r²SCAN+rVV10 predicts that Ba3InAs3 (Pnma) has a calculated bandgap of 0.8 eV.

HSE06 predicts that orthorhombic La2SnS5 (Pbam, orthorhombic) has a calculated bandgap of 0.6 eV.